rutile TiO2 codoped with 1 Al_Ti and 1 Ta_Ti per 8 f.u., lowest arrangement found, stress-free, space group Cm, the ideal rutile cell's axes a ≤ b | r2SCAN+rVV10 (remark: this method missed its lab check; the cell is polar, so this may be a frozen ferroelectric's response; undoped rutile TiO2 comes out much too soft) | soft-mode frequency along the a axis 116 cm⁻¹ | b-axis soft-mode frequency 116 cm⁻¹ | frequency of the soft mode polarized along c 116 cm⁻¹ | soft-mode dielectric strength normalised to the sum over all polar phonons (E ∥ a) 0.21 | soft-mode fraction of the ionic dielectric constant along b 0.21 | c-axis soft-mode contribution normalized to the c-axis ionic dielectric constant 0.12